First-principles data

RPBE run on Si diffusion in bulk bcc W (remark: the same calculation in r2SCAN missed its lab check) finished: E(substitutional Si) − E(most stable Si state there) = 0.00 eV, relative stability of the Si_W–V_W pair (energy above the most stable Si state there) = 2.90 eV
PBEsol run on Si diffusion along the coincidence interface of Ru(0001) with Ti-terminated TiN(111), matched at 16:13 surface cells, rotated by 13.9°, TiN strained by 0.3% and 0.3% (remark: the same calculation in r2SCAN missed its lab check; an idealized interface) finished: E(substitutional Si) − E(most stable Si state there) = 0.00 eV, relative stability of the Si_Ru–V_Ru pair (energy above the most stable Si state there) = 1.61 eV